Simulation summary

crystal & symmetry & case & functional & remark & formation energy [eV per atom] \\
\hline
In5SbSe9 & - & sheet & LAK & doubtful: it includes the strain energy of another functional's geometry & -0.54 \\
Au-Cu-Sn compound Au₂CuSn & P3m1, no. 156 & - & PBE & - & 0.10 \\
Cu₂CoZr₂F₁₄ (copper cobalt zirconium fluoride) & C2/m, no. 12 & - & PBE+U & - & -3.10 \\
Co₂PtSi₆ (cobalt platinum silicide) & I4/mmm, no. 139 & - & revPBE & - & -0.42 \\
SnSi₄C₅ & I-4, no. 82 & - & PET-OMat-S (machine-learned potential) & - & -0.03 \\
EuAg4C4 & P42/n & - & PBE+U & - & 0.59 \\
Ge₃Sn₃N₈ & R3, no. 146 & - & PET-OMAD-S (machine-learned potential) & - & 0.09 \\
ZnPb₂S₂Se & I-4m2, no. 119 & - & PBEsol & - & -0.39 \\
Fe-Rh-Ni compound Fe₅Rh₄Ni & P4/m, no. 83 & - & PBE & - & -0.03 \\
ZrHfS₃O & Amm2, no. 38 & - & PBE & - & -1.90 \\
Nb₃WO₈ (niobium tungsten oxide) & C2/m, no. 12 & - & PBE & doubtful: it includes the strain energy of another functional's geometry & -2.36 \\
Sc₂BaSi₂O₈ & P-3, no. 147 & - & PBEsol & - & -3.19 \\